{"formula": "4H-SiC", "sg": "P63mc", "case": "Cl on C's site next to Sc on Si's site, 4H polytype, charge -1, spin 1/2, on the hexagonal site of C and the quasi-cubic site of Si, about C1 symmetry, nucleus: Cl with 2 Si at 2.14 to 2.38 Å and 1 Sc at 2.33 Å, part of the defect, 2.38 Å from the atom with the most spin", "xc": "DFT-HSE06", "³⁵Cl quadrupole coupling constant [MHz]": -19.9, "nuclear quadrupole coupling asymmetry η": 0.46, "integrated spin magnetization in the atom's Voronoi volume [electrons]": 0.025, "atomic s spin population ρs (PAW sphere) [electrons]": 0.005, "p-orbital spin population in the atom's PAW sphere [electrons]": 0.006, "Nd↑ − Nd↓ in the atom's PAW sphere [electrons]": 0.005}
{"formula": "monoclinic ZrO₂", "case": "Al–Cl complex (Al_Zr–Cl_O), charge -1, spin 1/2, on the O site with 3 Zr at a mean 2.09 Å, about C1 symmetry, nucleus: Cl with 1 Al at 2.33 Å and 2 Zr at 2.52 to 2.53 Å, part of the defect, 2.52 Å from the atom with the most spin", "xc": "PBEsol on HSE06 geometries", "³⁵Cl quadrupole coupling constant [MHz]": -15.8, "integrated spin magnetization in the atom's Voronoi volume [electrons]": 0.009}